Simulation summary

corundum (Al<sub>2</sub>O<sub>3</sub>), La replacing Al complexed with a native O interstitial, charge -1, spin 1/2, about C1 symmetry, nucleus: Al with 6 O at 1.80 to 2.05 Å, 2.41 Å from the atom with the most spin by r²SCAN on HSE06 geometries (remark: this charge is never the stable one) => ²⁷Al C<sub>Q</sub> -6.43 MHz, spin density integrated over the atom's Voronoi cell -0.005 electrons
amorphous gallium zinc oxide with an atomic Ga:Zn ratio of 1:5, O atom (bonded to 1 Ga and 3 Zn; 3.20 Å from the defect) at an O vacancy (charge +2; the missing O was bonded to 4 Zn; nearest metals Zn at 2.1 Å, Zn at 2.4 Å, Zn at 2.5 Å, Zn at 2.5 Å and Zn at 3.0 Å) by r2SCAN (remark: not checked against measurements; a learned potential made the glass; without the cell's charged background, about 0.2 eV higher per unit of positive charge; with the core hole its sign may differ) => initial-state O 1s core-level shift (CLS) from the mean O binding energy in the defect-free film 0.45 eV, ΔE<sub>B</sub>(O 1s, initial state) with respect to the same site in the defect-free cell 0.04 eV
Ge-Si oxidation reaction of GeH<sub>2</sub>F-SiH<sub>3</sub> (a molecular model of SiGe) with aqueous peroxyacetic acid, stepwise oxidative pathway, 1 M etchant, 3 added explicit waters by LC-ωPBE-D3(BJ)/SMD//B3LYP-D4 (remark: this method missed its lab check; ωB97M-V's barriers for Ge and SiGe are far above those from measured etch rates) => free energy of activation ΔG<sub>act</sub> (25 °C, max. rise from reactants or any prior minimum) 112.2 kJ/mol, log10(k<sub>Eyring</sub>/s⁻¹) per bond at 25 °C with 1 mol/L etchant -6.9
organosilicate glass (SiCOH) with CH3/Si = 1/3 (Si<sub>30</sub>C<sub>10</sub>O<sub>55</sub>H<sub>30</sub> model), reaction Si-CH3 + H2S → Si-SH + CH4 of one molecule with one Si-CH3 bond, representative scissile bond of 1.84 Å, attacked Si center bearing 3 O and 1 C, departing C bearing 3 H and 1 Si, angled 107°, 113° and 114° from that bond by PBE0-D3(BJ) on r²SCAN+rVV10 geometries (remark: the same calculation in r2SCAN+rVV10 missed its lab check on reaction energies; the glass is a bond-switching model) => final-state energy relative to the free reactant molecule and pristine glass (by-product in the gas phase, negative if exoergic) -0.62 eV
Pt adatom defect on a suspended 1T-SnSe<sub>2</sub> monolayer by HSE06 => ground-state charge for electron chemical potential at midgap 0.00 e, highest accessible stable charge state q 2 e, lowest thermodynamically stable charge state 0.00 e
amorphous indium zinc oxide with an atomic In:Zn ratio of 1:5, H atom (neighbours Zn at 1.62 Å (which has 3 O); nearest O at 2.46 and 2.76 Å; H at 1.50 Å) at two interstitial H from a split H2 (charge 0; as one H on metal and a hydroxyl; the metals nearest to either H are Zn at 1.6 Å, Zn at 2.4 Å, Zn at 2.5 Å, In at 2.6 Å and In at 2.7 Å) by HSE06 on r²SCAN geometries (remark: such values missed their lab check, which had only other elements; a learned potential made the glass; includes a lasting rearrangement of the glass) => ²H QCC (C_Q) 0.055 MHz, η<sub>Q</sub> 0.42
the gas-phase ligand exchange SiHCl(CH3)2 + Al(CH3)3 → SiH(CH3)3 + Al(CH3)2Cl by ωB97X-D3(BJ) => r_Si–C (new bond in product 1) 1.87 angstrom, Si–C Mayer bond order in the first product (new bond) 1.11, charge on Si in the first product from Hirshfeld population analysis 0.36 e, distance between the newly bonded Al and Cl atoms in the second product 2.11 angstrom, second-product Mayer bond order for the newly created Al–Cl bond 1.14, Al Hirshfeld charge (product 2) 0.58 e
elementary step Si<sub>2</sub>H<sub>6</sub>* → 2 SiH<sub>3</sub>* on a tetragonal MoSi<sub>2</sub>(112) slab with Si termination and 19.4 Mo/nm² preadsorbed, surface cell area 1.24 nm² by RPBE//rev-vdW-DF2 (remark: the surface itself rearranges; an adsorbed state may be short-lived; the layer rearranges into a lower form than its reference; the path may rise further; only an estimate, as no saddle converged; further bonds break past the saddle) => activation energy of the reverse reaction from the separately adsorbed products 1.66 eV